According to r²SCAN on HSE06 geometries, the Al<sub>Ga</sub>–N<sub>i</sub> pair in GaN (gallium nitride) (charge +2, spin 1/2, about C1 symmetry, nucleus: Ga with 4 N at 1.92 to 1.97 Å, 5.36 Å from the atom with the most spin) has a quadrupole coupling eQVzz/h of ⁶⁹Ga of -9.29 MHz and a net spin on the atom (in its Voronoi cell) of 0.002 electrons.